MACE-MPA-0 (machine-learned potential) run on Co2N (space group Pnnm), (100) surface, 8.4 Å film finished: surface energy per unit area = 1.52 J m⁻²
r²SCAN run on (001)-oriented SrMgAu surface (space group Pnma), 8.9 Å slab finished: surface energy per unit area = 0.70 J m⁻²
PET-OMat-S (machine-learned potential) run on BaNiO3 (barium nickel trioxide) (space group P63mc), (11-20) facet, 8.4 Å slab finished: surface energy per unit area = 0.90 J m⁻²
optB88-vdW run on KCdAs (space group P4/nmm), (100) surface, 4.5 Å film (remark: doubtful: it includes the strain energy of another functional's geometry) finished: surface energy per unit area = 0.53 J m⁻²
GGA-PBEsol run on (010)-oriented Ag2SiTe3 surface (space group Cc), 6.6 Å slab finished: surface energy per unit area = 0.27 J m⁻²
HSE06 run on (001)-oriented A15 elemental iron surface (space group Pm-3n), 9.4 Å slab (remark: doubtful: it includes the strain energy of another functional's geometry) finished: surface energy per unit area = 1.99 J m⁻²; vs expt.: Fe (phase not stated): mean surface energy 1.915 J/m² (at high temperature, in vacuum or inert gas, zero creep)
MEAM (force field) run on Pd13Ni2 (space group P-1), (100) surface, 9.3 Å film finished: surface energy per unit area = 1.71 J m⁻²
MACE-MPA-0 (machine-learned potential) run on (010)-oriented KRuPb2O6 surface (space group P21/c), 6.3 Å slab (remark: doubtful) finished: surface energy per unit area = 0.29 J m⁻²
r²SCAN run on NaHgPS4 (space group I-4), (100) surface, 12.7 Å film (remark: doubtful: the cells may differ in a second way, such as a distortion that only some of them made, so their differences needn't come from the stated change) finished: surface energy per unit area = 0.08 J m⁻²
r²SCAN+SOC run on (100)-oriented W5Mo7 surface (space group C2/m), 13.3 Å slab (remark: doubtful: it includes the strain energy of another functional's geometry) finished: surface energy per unit area = 3.26 J m⁻²
r²SCAN run on (100)-oriented Zr2Rh2Au surface (space group P4/mbm), 3.7 Å slab finished: surface energy per unit area = 1.88 J m⁻²
r²SCAN run on (10-10)-oriented MnHfF6 surface (space group R-3), 6.7 Å slab finished: surface energy per unit area = 0.37 J m⁻²
AM05 run on (11-20)-oriented Mg2Pd4AuBi surface (space group R-3m), 4.5 Å slab (remark: doubtful: it includes the strain energy of another functional's geometry) finished: surface energy per unit area = 1.09 J m⁻²
N12 run on Sr2ZnPBi (space group P21/m), (010) surface, 4.5 Å film finished: surface energy per unit area = 0.61 J m⁻²
GGA-PBEsol run on (100)-oriented Fe3Al2 surface (space group Fdd2), 8.6 Å slab (remark: doubtful: the cells may differ in a second way, such as a distortion that only some of them made, so their differences needn't come from the stated change) finished: surface energy per unit area = 1.93 J m⁻²
HSE06 run on (001)-oriented Au6In3Sb2 surface (space group P21/c), 9.8 Å slab (remark: doubtful: it includes the strain energy of another functional's geometry) finished: surface energy per unit area = 0.36 J m⁻²
HSE06 run on (100)-oriented CaCoPdGe2 surface (space group I-4m2), 4.1 Å slab (remark: doubtful: it includes the strain energy of another functional's geometry) finished: surface energy per unit area = 1.16 J m⁻²
MACE-MPA-0 (machine-learned potential) run on Ni5CuAl4 (space group P4/mmm), (101) surface, 11.3 Å film finished: surface energy per unit area = 2.33 J m⁻²
HISS run on (100)-oriented YNbAsO surface (space group P4/nmm), 5.9 Å slab (remark: doubtful: it includes the strain energy of another functional's geometry) finished: surface energy per unit area = 1.73 J m⁻²
r²SCAN+rVV10 run on CrBr2 (chromous bromide) (space group P42/mnm), (001) facet, 3.7 Å slab finished: surface energy per unit area = 0.32 J m⁻²
r²SCAN run on (100)-oriented Ga8Al3 surface (space group C2/m), 12.8 Å slab finished: surface energy per unit area = 0.58 J m⁻²
r²SCAN+D3(BJ)-ATM run on InAl4AsSb4 (space group R3m), (11-20) surface, 6.5 Å film finished: surface energy per unit area = 0.70 J m⁻²
WC run on (11-20)-oriented NaAg2TlSe2 surface (space group P-3m1), 6.7 Å slab (remark: doubtful: it includes the strain energy of another functional's geometry) finished: surface energy per unit area = 0.51 J m⁻²
HISS run on (100)-oriented PbBiO2F surface (space group P21/m), 12.3 Å slab (remark: doubtful: it includes the strain energy of another functional's geometry) finished: surface energy per unit area = 0.25 J m⁻²